DFT-HSE06 run on O5SiVZn in P-1 finished: theoretical bandgap = 2.79 eV
DFT-r2SCAN run on GaHf2Ru3 in P4/mmm finished: imaginary part of the dielectric constant due to interband transitions at 3 eV = 19, imaginary part of the dielectric constant due to interband transitions at 5 eV = 12
DFT-r2SCAN run on Mn3WZr2 in R-3m finished: Drude plasma frequency = 3.53 eV, rms band velocity at the Fermi level = 3.60 ×10⁵ m/s, resistivity–mean free path product (ρλ) = 15.8 ×10⁻¹⁶ Ω m², smallest intraband plasma frequency = 3.17 eV, maximum plasma frequency = 4.16 eV, ρ × λ (best axis) = 11.6 ×10⁻¹⁶ Ω m²
DFT-r2SCAN run on Hf2Mg3Ni2 in Cmmm finished: ratio of absorption cross-section to particle volume for a small sphere suspended in water at wavelengths of 400 to 700 nm = 17 μm²/μm³, ratio of absorption cross-section to particle volume for a small sphere suspended in water at wavelengths of 700 to 1350 nm = 4.2 μm²/μm³
r2SCAN+U run on FeO6TeZn2 in P1 finished: principal component of the electric field gradient at the iron site = 17.7 ×10²¹ V/m², asymmetry parameter of the electric field gradient at Fe = 0.07, principal component of the electric field gradient at the tellurium site = 3.00 ×10²¹ V/m², asymmetry parameter of the electric field gradient at Te = 0.20
DFT-r2SCAN run on AlCa2Ni3Si4 in P-4m2 finished: free-carrier plasma energy without interband screening = 4.97 eV, smallest principal value of unscreened ħω_p = 3.74 eV, ħω of the lowest plasmon = 16.40 eV, quasi-static Q_LSPR (−ε_1/ε_2) at 633 nm = 0.29, solar absorptance α_s (opaque) = 42 %, visible light transmittance of a 10 nm film = 42 %
DFT-r2SCAN run on CsGaHO10P3 in Pca21 finished: formation enthalpy = -2.27 eV per atom
DFT-r2SCAN run on Al15Cu4GaLa5 in I4mm finished: La-5d N(E_F) per eV per La atom = 0.35, La-4f N(E_F) per eV per La atom = 0.065, Cu-3d N(E_F) per eV per Cu atom = 0.043, Ga-4s N(E_F) per eV per Ga atom = 0.035, Ga-4p N(E_F) per eV per Ga atom = 0.19, Al-3p N(E_F) per eV per Al atom = 0.15